Computed values

According to PET-OMATPES (a learned potential that was trained on r²SCAN), at its own relaxed structure and not DFT's, CrF₂ (P2₁/c, No. 14) has a formation energy of -2.78 eV/atom. Measurements on it find a formation enthalpy of -181 kcal/mol (single crystal, 298 K). According to PBE0, alpha-Al₂O₃ (R-3c, No. 167) has a formation energy of -3.17 eV/atom. In experiments on it, the formation enthalpy is -1669.8 kJ/mol (α, 298 K).